First-principles data

[PBEsol on HSE06 geometries] rock-salt magnesium monoxide, manganese incorporated on the magnesium sublattice (Mn_Mg), charge +1, spin 2, about D4h symmetry, nucleus: Mg with 6 O at 2.07 to 2.12 Å, 2.99 Å from the atom with the most spin, mean of 4 alike (remark: the isotropic part lacks core polarization): isotropic ²⁵Mg hyperfine coupling a = -0.47 MHz, axial ²⁵Mg hyperfine coupling b (A∥ = a + 2b) = -0.18 MHz